| formula | space group | system | method | surface energy [J m⁻²] |
|---|---|---|---|---|
| tetragonal Ta5Mo4 | I4/mmm | (100) surface plane, 9.6 Å thick layer | EAM (force field) | 2.4 |
| PbS | P21/m | (010) surface, 6.0 Å film | r²SCAN | 0.4 |